CdBeSSe (P3m1) by PBEsol => bulk modulus 66 GPa
Ca2Ga4Sr (#71) by HSE06 => bulk modulus 40 GPa
cubic FeSbV by PBEsol => bulk modulus 179 GPa
Ni2Pt7 (#162) by SevenNet-0 (machine-learned potential) => bulk modulus 214 GPa
LuScV2O8 (I-4) by PET-OMat-S (machine-learned potential) => bulk modulus 152 GPa
LaYRu2Co2B4 (C222) by HSE06 => bulk modulus 134 GPa
P3PdSi2 (#44) by MACE-MPA-0 (machine-learned potential) => bulk modulus 111 GPa
Sc2TiAl (Fm-3m) by HSE06 (remark: doubtful) => bulk modulus 77 GPa
AgZnZr6 (#200) by PBEsol => bulk modulus 108 GPa
ZrAuIn (P63mc) by SevenNet-l3i5 (machine-learned potential) => bulk modulus 79 GPa
AlAs4Ga4InP2 (#21) by HSEsol => bulk modulus 80 GPa
CaCu2SiSe4 (I-42m) by HSE06 => bulk modulus 51 GPa
BaAg2Ge3 (P6/mmm) by PET-OMat-S (machine-learned potential) => bulk modulus 54 GPa
Mo3Ru4W (#187) by PBEsol => bulk modulus 309 GPa
AsMgRu (#129) by MACE-MPA-0 (machine-learned potential) => bulk modulus 101 GPa
F6HfSr (#225) by SevenNet-l3i5 (machine-learned potential) => bulk modulus 49 GPa
BrCa2I5K2 (#38) by PET-OMat-S+D3(BJ) (machine-learned potential) => bulk modulus 18 GPa
CZnZr2 (#166) by PET-MAD-S 1.6 (machine-learned potential) => bulk modulus 97 GPa
Ca3Si5 (#189) by PBEsol => bulk modulus 50 GPa
CsRb3S2 (#115) by SevenNet-l3i5 (machine-learned potential) => bulk modulus 14 GPa
Cd3LiNaO4 (#8) by MACE-MPA-0 (machine-learned potential) => bulk modulus 58 GPa
HfMg2O6Ti (#146) by HISS => bulk modulus 193 GPa
MgNb2Rh3 (#123) by HSE06 => bulk modulus 178 GPa
2H delafossite CuO2Y by PET-OMAD-S (machine-learned potential) => bulk modulus 124 GPa
TaSi5C6 (P3m1) by PET-OMAD-S (machine-learned potential) (remark: doubtful: the cell is unstable against strain in DFT) => bulk modulus 209 GPa
AlFe2Ga3 (#5) by PBEsol (remark: doubtful) => bulk modulus 135 GPa
Ni3PdPt4Si4 (#121) by PBEsol => bulk modulus 229 GPa
GePdTa (#187) by PET-OMat-S (machine-learned potential) => bulk modulus 181 GPa
ZrCuIn (F-43m) by LDA => bulk modulus 122 GPa
P8S3Se (#1) by rVV10 => bulk modulus 24 GPa
CoRhTaZn (#119) by HSE06 => bulk modulus 231 GPa
Fe5Pb (#164) by HSE06 => bulk modulus 102 GPa